DFT results

According to DFT-r2SCAN, the P interstitial in nickel silicide (NiSi) (space group Pnma, No. 62) (kick-out configuration with P on the Si site, in equilibrium with 1 bar PH3 and 1 bar H2, provided no compound precipitates) (remark: not checked against measurements; the lowest interstitial has a host atom off its site, which may take a high barrier to reach; in the undisturbed crystal it would dissolve less, bind to vacancies much more strongly and perhaps move faster) has a log10 of the solubility in P atoms per host atom (100 °C) of -35.7, a log10 of the solubility in P atoms per host atom (400 °C) of -19.3 and a log10 of the solubility in P atoms per host atom (800 °C) of -11.6.